Formula; Space group; Functional; Photodetector bandwidth [GHz]; Bandwidth-efficiency product (BEP) [GHz]; J_sat [A/cm²]; Photodiode quantum efficiency (QE) at 470 nm [%]
InCdSbTe; R3m, no. 160; a photodiode's simulation (drift-diffusion, with HSE06's gap and AMSET on r2SCAN's bands); 38.08; 38.08; 7172.9; 100